compound, case, functional, remark, result
isolated neutral Mg–Ge atom pair, "state: lowest found, energy reference: free atoms", scalar-relativistic MP2, not checked against measurements, interaction energy at a separation of 1.1 Å 42.02 eV; interaction energy at a separation of 1.2 Å 29.05 eV; interaction energy at a separation of 1.3 Å 20.56 eV; interaction energy at a separation of 1.4 Å 14.73 eV; interaction energy at a separation of 1.5 Å 10.53 eV; interaction energy at a separation of 1.6 Å 7.260 eV
gas-phase dissociative electron attachment e⁻ + Ru(acac)2(CO)2 → Ru(acac)(CO)2 + acac⁻, acac: acetylacetonato, B2GP-PLYP-D3(BJ)//ωB97X-D3(BJ), not checked against measurements, thermodynamic threshold energy at 0 K 0.43 eV